According to PBEsol, Ti4AlSiC2 in No. 187 (wavelength: 532, thickness: 10) has a lowest principal plasma energy of 2.80 eV, a 532 nm reflectivity of 46 %, a negative of the ratio of the real to the imaginary part of the permittivity at 532 nm of 0.00, a CIE L* of 74, an a* of 0.00 and a b* (yellowness/blueness) of 0.00.
At the r²SCAN+rVV10 level, Na5LiB2P4 in No. 2 shows a mass density of 1.76 g/cm^3, a ΔE vs. competing phases of 36 meV/atom and an E_coh of 3.32 eV atom⁻¹.
According to PBE+D3, LiTa2Se4 in P-3m1 has a net magnetization of 0.0 Bohr magnetons per atom.
According to PBEsol+DMFT at 600 K with a fixed double counting, D03 Fe3Ge (double counting: fixed, kelvin: 600) has a DMFT magnetic-ion character of the band-edge states (lesser of the two edge values, 0 if there is no gap or a broad band defines it) of 0.0 %.
According to r2SCAN, LaIr2GeSi in No. 107 has a net magnetization of 0.0 Bohr magnetons per atom.
At the r2SCAN level, Rb3Nb2V3O14 in No. 157 shows a net magnetization of 0.0 Bohr magnetons per atom.
At the DD-r²SCANH with spin-orbit coupling level, CuAuI2 in No. 122 shows a bandgap difference (lowest direct − fundamental, DD-r2SCANH) of 0.00 eV.
At the HSE06, on the structure from r²SCAN+rVV10, of the electrons alone, at long wavelengths level, CaAuCl3 in No. 10 shows a HSE06-calculated refractive-index anisotropy Δn of 0.200 and a refractive index from the HSE06 hybrid functional of 1.705.
At the r2SCAN level, Li4Cd5V8O27 in No. 143 shows an atomic volume of 11 Å³ per atom.
According to r2SCAN, TlNbSeBr4 in No. 5 has a ferroelectric double-well depth of 60.5 meV/atom and a polarisation reversal barrier of 60.5 meV/atom.
According to r2SCAN, rhombohedral barium titanate has a maximum longitudinal piezoelectric stress coefficient e of 5.95 C/m², a maximum longitudinal piezoelectric charge constant of 164.2 pC/N, a maximum longitudinal piezoelectric voltage coefficient of 122.2 mV m/N, a maximum shear-mode piezoelectric charge constant among all cuts of 329.8 pC/N, a dh of 23.6 pC/N and a largest squared coupling factor for thickness-extensional (TE) vibration of a plate of 44.4 %.
At the r²SCAN+rVV10 level, LiHg2In2 in No. 139 shows a formation enthalpy of -0.2 eV atom⁻¹.